- BaCaZn2Sn2 in P-3m1: DFT-PBEsol bulk modulus B_0 43 GPa
- TaFe2Rh in I4/mmm: DFT-PBEsol bulk modulus B_0 208 GPa
- Y2PdAg in Fm-3m: DFT (r2SCAN) bulk modulus B_0 84 GPa
- Sc2PdAl6 in P-3m1: PET-MAD-S 1.6 (machine-learned potential) bulk modulus B_0 87 GPa
- NbVPt2 in P4/mmm: DFT-PBEsol bulk modulus B_0 262 GPa
- Rb5Na3S4 in Pm: DFT-PBEsol bulk modulus B_0 21 GPa
- Fr2Na3I2Br3 in C2/m: DFT-PBEsol bulk modulus B_0 14 GPa
- SrScSb in I4/mmm: hybrid DFT (HSE06) bulk modulus B_0 47 GPa